Calculated properties

Task: estimate the r2SCAN result for Ag5Au6Zn (space group C2/m).
Answer: free-carrier plasma energy without interband screening 7.95 eV, unscreened plasma energy (minimum over polarisation directions) 7.44 eV, Q_LSP (−ε′/ε″) at 633 nm 6.5, solar absorptivity of the opaque material 16 %, luminous transmittance of a 10 nm thick film 61 % and width of the hyperbolic frequency range 0.00 eV

Q: What does r2SCAN give for MgRh4ZnAl2 (space group P4/mmm)?
A: The free-carrier plasma energy without interband screening is 5.98 eV, the unscreened plasma energy (minimum over polarisation directions) is 5.83 eV, the position of the lowest plasmon resonance is 19.25 eV, the Q_LSP (−ε′/ε″) at 633 nm is 0.12, the solar absorptivity of the opaque material is 40 % and the luminous transmittance of a 10 nm thick film is 29 %.